Calculated properties

crystal  case  theory  remark  binding energy E$_b$ of the silicon 2p3/2 level with respect to the vacuum level of the surface without adsorbates (calibrated to one measured line) [eV]  Si 2p3/2 core-level shift with respect to the substrate line [eV]  initial-state term of ΔE$_B$(Si 2p3/2) relative to the substrate line [eV]  final-state relaxation term in BE(Si 2p3/2) − BE(substrate Si 2p3/2) [eV]
amorphous Si3N4 with 4.3 F and 4.3 NH per nm²  surface Si atom (bonded to F and 3 N; 1.7 Å below the adsorbate-free surface's top heavy atom) beside adsorbed atomic O, coverage 0.86 per nm²  r2SCAN ΔSCF on r2SCAN+rVV10 geometries  its lab check passed, but had no case like this; one small patch, and a learned potential made the glass; the surface is metastable, as it has a lower form; a bond of the surface opens  107.54  0.53  -0.03  0.56